Calculated properties

[harmonic transition-state theory on rev-vdW-DF2] the reaction CH3C(C)CHCC* → CH3C(C)CHC* + C* on Ru(0001) (remark: this method missed its lab check on barriers): log10 of the forward rate constant in s⁻¹ (200 °C) = 1.4, log10 of the forward rate constant in s⁻¹ (300 °C) = 3.5, log10 of the forward rate constant in s⁻¹ (400 °C) = 4.9, log10 of the backward rate constant in s⁻¹ (300 °C, per site at unit coverages) = -1.7